Simulation summary

1. Ge1 Ir2 La1 P1 (No. 129): r²SCAN mean atoms-in-molecules (AIM) basin volume for La 19.2 Å3, mean atoms-in-molecules (AIM) basin volume for Ir 20.0 Å3, mean atoms-in-molecules (AIM) basin volume for Ge 14.4 Å3, mean atoms-in-molecules (AIM) basin volume for P 14.6 Å3
2. Na3 Np1 O4 (No. 69): r²SCAN+U mean atoms-in-molecules (AIM) basin volume for Na 8.1 Å3, mean atoms-in-molecules (AIM) basin volume for Np 15.7 Å3, mean atoms-in-molecules (AIM) basin volume for O 16.4 Å3
3. TmCo2B2C (I4/mmm): r²SCAN mean atoms-in-molecules (AIM) basin volume for Tm 12.9 Å3, mean atoms-in-molecules (AIM) basin volume for Co 11.6 Å3, mean atoms-in-molecules (AIM) basin volume for B 6.7 Å3, mean atoms-in-molecules (AIM) basin volume for C 13.5 Å3
4. Cl4 F6 Rh1 (No. 14): r²SCAN+rVV10 mean atoms-in-molecules (AIM) basin volume for Rh 9.5 Å3, mean atoms-in-molecules (AIM) basin volume for Cl 22.8 Å3, mean atoms-in-molecules (AIM) basin volume for F 13.9 Å3
5. Ca1 Ge1 Pd3 (No. 99): r²SCAN mean atoms-in-molecules (AIM) basin volume for Ca 13.6 Å3, mean atoms-in-molecules (AIM) basin volume for Pd 20.7 Å3, mean atoms-in-molecules (AIM) basin volume for Ge 16.9 Å3
6. Cr2 K1 O8 Sn1 (No. 1): r²SCAN+U mean atoms-in-molecules (AIM) basin volume for K 19.9 Å3, mean atoms-in-molecules (AIM) basin volume for Cr 7.6 Å3, mean atoms-in-molecules (AIM) basin volume for Sn 10.0 Å3, mean atoms-in-molecules (AIM) basin volume for O 17.0 Å3
7. Cr3 K1 Se3 (No. 176): r²SCAN mean atoms-in-molecules (AIM) basin volume for K 21.8 Å3, mean atoms-in-molecules (AIM) basin volume for Cr 13.3 Å3, mean atoms-in-molecules (AIM) basin volume for Se 33.3 Å3
8. Ag5 Au6 Zn1 (No. 12): r²SCAN mean atoms-in-molecules (AIM) basin volume for Ag 16.3 Å3, mean atoms-in-molecules (AIM) basin volume for Au 18.6 Å3, mean atoms-in-molecules (AIM) basin volume for Zn 12.7 Å3
9. Bi1 Ca1 Sb1 Zn2 (No. 156): r²SCAN+rVV10 mean atoms-in-molecules (AIM) basin volume for Ca 15.2 Å3, mean atoms-in-molecules (AIM) basin volume for Zn 18.0 Å3, mean atoms-in-molecules (AIM) basin volume for Bi 40.0 Å3, mean atoms-in-molecules (AIM) basin volume for Sb 38.7 Å3
10. Cl2 Cs2 F4 Os1 (No. 69): r²SCAN+rVV10 mean atoms-in-molecules (AIM) basin volume for Cs 34.1 Å3, mean atoms-in-molecules (AIM) basin volume for Os 12.3 Å3, mean atoms-in-molecules (AIM) basin volume for Cl 28.9 Å3, mean atoms-in-molecules (AIM) basin volume for F 15.3 Å3
11. Fr1 Ge1 H3 (No. 31): r²SCAN+rVV10 mean atoms-in-molecules (AIM) basin volume for Fr 42.4 Å3, mean atoms-in-molecules (AIM) basin volume for Ge 25.1 Å3, mean atoms-in-molecules (AIM) basin volume for H 10.7 Å3
12. SrCa8As6 (R-3): r²SCAN+rVV10 mean atoms-in-molecules (AIM) basin volume for Sr 20.5 Å3, mean atoms-in-molecules (AIM) basin volume for Ca 15.7 Å3, mean atoms-in-molecules (AIM) basin volume for As 47.6 Å3
13. HfTi4Nb (P21/m): r²SCAN mean atoms-in-molecules (AIM) basin volume for Hf 24.5 Å3, mean atoms-in-molecules (AIM) basin volume for Ti 15.9 Å3, mean atoms-in-molecules (AIM) basin volume for Nb 23.2 Å3
14. As2 La6 Sb1 Te3 (No. 12): r²SCAN+rVV10 mean atoms-in-molecules (AIM) basin volume for La 24.1 Å3, mean atoms-in-molecules (AIM) basin volume for Sb 42.5 Å3, mean atoms-in-molecules (AIM) basin volume for As 36.4 Å3, mean atoms-in-molecules (AIM) basin volume for Te 43.1 Å3
15. At1 Gd1 Po1 (No. 59): r²SCAN+rVV10 mean atoms-in-molecules (AIM) basin volume for Gd 19.4 Å3, mean atoms-in-molecules (AIM) basin volume for Po 49.6 Å3, mean atoms-in-molecules (AIM) basin volume for At 54.4 Å3
16. Al1 Zn3 (No. 12): r²SCAN mean atoms-in-molecules (AIM) basin volume for Zn 15.6 Å3, mean atoms-in-molecules (AIM) basin volume for Al 12.7 Å3
17. Mg4 Pt5 V1 (No. 123): r²SCAN mean atoms-in-molecules (AIM) basin volume for Mg 5.1 Å3, mean atoms-in-molecules (AIM) basin volume for V 9.8 Å3, mean atoms-in-molecules (AIM) basin volume for Pt 24.5 Å3
18. Li1 N2 Pa1 (No. 141): r²SCAN mean atoms-in-molecules (AIM) basin volume for Li 3.6 Å3, mean atoms-in-molecules (AIM) basin volume for Pa 17.0 Å3, mean atoms-in-molecules (AIM) basin volume for N 17.6 Å3
19. Mg1 Pt2 Sc3 (No. 123): r²SCAN mean atoms-in-molecules (AIM) basin volume for Sc 11.9 Å3, mean atoms-in-molecules (AIM) basin volume for Mg 18.1 Å3, mean atoms-in-molecules (AIM) basin volume for Pt 29.2 Å3
20. Ga2 S4 Sb1 (No. 126): r²SCAN mean atoms-in-molecules (AIM) basin volume for Ga 12.1 Å3, mean atoms-in-molecules (AIM) basin volume for Sb 26.7 Å3, mean atoms-in-molecules (AIM) basin volume for S 28.7 Å3
21. K2BaThS4 (P2/m): r²SCAN+rVV10 mean atoms-in-molecules (AIM) basin volume for K 22.1 Å3, mean atoms-in-molecules (AIM) basin volume for Ba 26.8 Å3, mean atoms-in-molecules (AIM) basin volume for Th 21.6 Å3, mean atoms-in-molecules (AIM) basin volume for S 36.8 Å3
22. NiCr2O4 (Ima2): r²SCAN+U mean atoms-in-molecules (AIM) basin volume for Ni 10.9 Å3, mean atoms-in-molecules (AIM) basin volume for Cr 7.6 Å3, mean atoms-in-molecules (AIM) basin volume for O 11.5 Å3
23. Cu2 Ru1 Y8 (No. 12): r²SCAN mean atoms-in-molecules (AIM) basin volume for Y 21.1 Å3, mean atoms-in-molecules (AIM) basin volume for Ru 44.1 Å3, mean atoms-in-molecules (AIM) basin volume for Cu 35.5 Å3
24. Co1 Fe1 Sc6 (No. 139): r²SCAN mean atoms-in-molecules (AIM) basin volume for Sc 18.4 Å3, mean atoms-in-molecules (AIM) basin volume for Fe 27.2 Å3, mean atoms-in-molecules (AIM) basin volume for Co 26.7 Å3
25. Bi1 La1 O6 Ra1 Sr1 (No. 2): r²SCAN mean atoms-in-molecules (AIM) basin volume for Ra 26.4 Å3, mean atoms-in-molecules (AIM) basin volume for Sr 18.5 Å3, mean atoms-in-molecules (AIM) basin volume for La 18.0 Å3, mean atoms-in-molecules (AIM) basin volume for Bi 12.5 Å3, mean atoms-in-molecules (AIM) basin volume for O 15.5 Å3
26. Pd2 Rh1 Sc2 Sn3 Y1 (No. 38): r²SCAN mean atoms-in-molecules (AIM) basin volume for Y 14.9 Å3, mean atoms-in-molecules (AIM) basin volume for Sc 11.7 Å3, mean atoms-in-molecules (AIM) basin volume for Rh 20.7 Å3, mean atoms-in-molecules (AIM) basin volume for Pd 24.9 Å3, mean atoms-in-molecules (AIM) basin volume for Sn 23.5 Å3
27. K2ReOBr5 (I4mm): r²SCAN+rVV10 mean atoms-in-molecules (AIM) basin volume for K 22.4 Å3, mean atoms-in-molecules (AIM) basin volume for Re 13.7 Å3, mean atoms-in-molecules (AIM) basin volume for O 19.6 Å3, mean atoms-in-molecules (AIM) basin volume for Br 35.6 Å3
28. Ag1 Br5 K1 Sb1 (No. 15): r²SCAN+rVV10 mean atoms-in-molecules (AIM) basin volume for K 23.2 Å3, mean atoms-in-molecules (AIM) basin volume for Ag 24.8 Å3, mean atoms-in-molecules (AIM) basin volume for Sb 20.8 Å3, mean atoms-in-molecules (AIM) basin volume for Br 39.2 Å3
29. Mo1 Na2 S4 (No. 11): r²SCAN+rVV10 mean atoms-in-molecules (AIM) basin volume for Na 9.7 Å3, mean atoms-in-molecules (AIM) basin volume for Mo 14.2 Å3, mean atoms-in-molecules (AIM) basin volume for S 33.1 Å3
30. Ag2 Ba3 In1 Sr3 (No. 189): r²SCAN mean atoms-in-molecules (AIM) basin volume for Ba 37.8 Å3, mean atoms-in-molecules (AIM) basin volume for Sr 26.7 Å3, mean atoms-in-molecules (AIM) basin volume for Ag 54.8 Å3, mean atoms-in-molecules (AIM) basin volume for In 68.1 Å3
31. Cd1 I2 S6 (No. 12): r²SCAN+rVV10 mean atoms-in-molecules (AIM) basin volume for Cd 18.0 Å3, mean atoms-in-molecules (AIM) basin volume for S 23.9 Å3, mean atoms-in-molecules (AIM) basin volume for I 44.3 Å3
32. C3 Sc4 (No. 220): r²SCAN mean atoms-in-molecules (AIM) basin volume for Sc 10.0 Å3, mean atoms-in-molecules (AIM) basin volume for C 17.8 Å3